## ZrMn6Ge6 [P6/mmm]
r2SCAN results
permittivity at 633 nm (ε1): 2.6
permittivity at 633 nm (ε2): 23

## ZrPdSb [Pnma]
r2SCAN results
permittivity at 633 nm (ε1): 7.4
permittivity at 633 nm (ε2): 18

## SrCaCuAu [Amm2]
r2SCAN results
permittivity at 633 nm (ε1): -3.0
permittivity at 633 nm (ε2): 11

## Zr3As2 [Pnma]
r2SCAN results
permittivity at 633 nm (ε1): 1.6
permittivity at 633 nm (ε2): 18

## La2Pt4CuP3 [P-4m2]
r2SCAN results
permittivity at 633 nm (ε1): 7.3
permittivity at 633 nm (ε2): 16

## Ca5Si3 [I4/mcm]
r2SCAN results
permittivity at 633 nm (ε1): 15
permittivity at 633 nm (ε2): 12

## Pt6InBi [P4/mmm]
r2SCAN results
permittivity at 633 nm (ε1): 3.2
permittivity at 633 nm (ε2): 39

## BaPd4SnP2 [P4/mmm]
r2SCAN results
permittivity at 633 nm (ε1): -5.4
permittivity at 633 nm (ε2): 12